Calculated properties

[r2SCAN] YThCu6Be4(10-10) slab (P6/mmm, no. 191): surface energy γ = 1.66 J m⁻²
[r2SCAN] MnAl2Si(0001) slab (P6_3/mmc, no. 194): surface energy γ = 1.57 J m⁻²
[r2SCAN+U] Li2FeAlO4(1 0 -1) slab (P2/m, no. 10): surface energy γ = 0.96 J m⁻²
[r2SCAN] ZnSnSiO5(2 0 -1) slab (P2_1/m, no. 11): surface energy γ = 1.00 J m⁻²
[r2SCAN] Ir15Ga16(3 3 1) slab (Fm-3m, no. 225): surface energy γ = 1.48 J m⁻²
[r2SCAN] Ir2PtGe7 (I4/mmm), (111) surface: surface energy γ = 0.70 J m⁻²
[r2SCAN] MnFeB (Fmmm), (131) surface: surface energy γ = 2.45 J m⁻²
[r2SCAN] Nd2Ni2Sn (Immm), (031) surface, no spin: surface energy γ = 1.13 J m⁻²
[r2SCAN] BiBAsO3(BO3) (P2_13, no. 198), (1 1 1) surface plane: surface energy γ = 0.32 J m⁻²
[r2SCAN] CaTiTeO6(0 0 1) slab (Pna2_1, no. 33): surface energy γ = 1.24 J m⁻²
[r2SCAN] Hf3Zr2Hg4C4 (R-3m), (0001) surface: surface energy γ = 0.39 J m⁻²
[r2SCAN] MnAuHg (P4/nmm), (111) surface: surface energy γ = 0.82 J m⁻²
[r2SCAN] FePd7(1 1 2) slab (I4/mmm, no. 139): surface energy γ = 1.76 J m⁻²
[r2SCAN+rVV10] K3SbO(0 0 1) slab (P-1, no. 2): surface energy γ = 0.25 J m⁻²
[r2SCAN] ZnBeSi2N4(1 0 2) slab (I-4, no. 82): surface energy γ = 2.51 J m⁻²
[r2SCAN] Ni2In-type Zr2Al(11-24) slab: surface energy γ = 1.90 J m⁻²